NbTi (001) (P4/nmm, #129), thickness t = 6.4 Å by r2SCAN → density of states within about 0.2 eV of the Fermi level 1.120 states/eV per atom
Ga4LaNiRh2 (R-3m, #166) by BEEF-vdW (remark: doubtful: it includes the strain energy of another functional's geometry) → formation energy -0.60 eV/atom
CoFe5Mn2 (P3m1, #156) by MACE-MPA-0 (machine-learned potential) → lowest optical phonon at the zone centre (negative if imaginary) 48.28 cm⁻¹
HfZrAsP (P-6m2), neutral Hf-on-Zr antisite, 32-atom cell by PBEsol → density of states within about 0.4 eV of the Fermi level 0.267 states/eV per atom
La2Pt4Al3Si (P-4m2), Au substituting for Pt (site 1 of 3), 1 in 16 by WC (remark: doubtful: it includes the strain energy of another functional's geometry) → substitution energy 0.81 eV
InLaSe3 (P21/m, #11) by rev-vdW-DF2 (remark: doubtful: it includes the strain energy of another functional's geometry) → formation energy -1.20 eV/atom
AuS4V2 (Imm2, #44) by rMS-RPBEl (remark: doubtful: it includes the strain energy of another functional's geometry) → formation energy -0.67 eV/atom
CoFeInZr (F-43m, #216), Zr-site Ta (Ta_Zr), 25% Ta substitution by optB88-vdW → density of states within about 0.4 eV of the Fermi level 0.748 states/eV per atom
GeSSe, Se-site As (As_Se) in a sheet, 12.5% As substitution by HSE06 (remark: doubtful) → work function 3.94 eV
Ni4Si4Ti3 (C2/m, #12), Ti-site Hf (Hf_Ti) (6-fold site), 1 out of 9 by r²SCAN+rVV10 → substitution energy -0.40 eV
As2Ge2KNa (11-20) (P3m1, #156), thickness t = 5.7 Å by HSE03 → theoretical smallest direct gap 1.530 eV
NO2Tl (P3121, #152) by PBEsol → bulk modulus 27 GPa
BaNiGa3 (I4mm), (100) surface, 4.4 Å film by HSE06 → work function 2.96 eV
CaI4Sr (P2/m, #10), two-dimensional structure, number of layers: 2 by r²SCAN+D3(BJ) → theoretical band gap 4.30 eV
Zr5Si3 (Fmmm), Al substituting for Si (9-fold site), 1 in 12 by r²SCAN+D3(BJ)-ATM+SOC → substitution energy 1.46 eV
CaNi4Sn2 (I4/mcm), (101) surface, 8.1 Å film by r2SCAN → mean distance to the nearest neighbour 2.500 Å, distance between the film's outermost nuclei 7.324 Å, shortest distance between two atoms 2.297 Å
Sb3Se2Te2 (010) (C2/m, #12), thickness t = 10.7 Å by HISS → density of states within about 0.2 eV of the Fermi level 0.207 states/eV per atom
Cr4Mo2V3 (10-10) (P-3m1, #164), thickness t = 10.8 Å by HSE06 → theoretical band gap 0.00 eV
Nb2SSeTe2 (P3m1, #156), neutral Se monovacancy (V_Se), supercell of 24 atoms by r²SCAN+D3(BJ) → mean outward shift of the defect site's first shell of neighbours 0.281 Å, largest shift of a host atom 0.456 Å
Zr3AlO (Cmcm) by PET-OMat-S (machine-learned potential) → shear modulus (Hill average) 78.95 GPa, Young's modulus (Hill average) 196.4 GPa, Poisson's ratio (Hill average) 0.244, longitudinal speed of sound in a polycrystal 6.202 km/s, transverse speed of sound in a polycrystal 3.609 km/s, elastic Debye temperature 460.5 K
MoN4W3 (110) (Pmn21, #31), thickness t = 8.1 Å by PBEsol → surface energy 1.92 J/m2
HfN5Nb4 (100) (I4/m, #87), thickness t = 14.1 Å by SevenNet-l3i5 (machine-learned potential) → surface energy 1.37 J/m2
F6MnTi (001) (Fm-3m, #225), thickness t = 11.9 Å by HSE06 → theoretical band gap 3.95 eV
HfPt2Se8Ti (P2/m, #10) by N12-SX → theoretical band gap 0.57 eV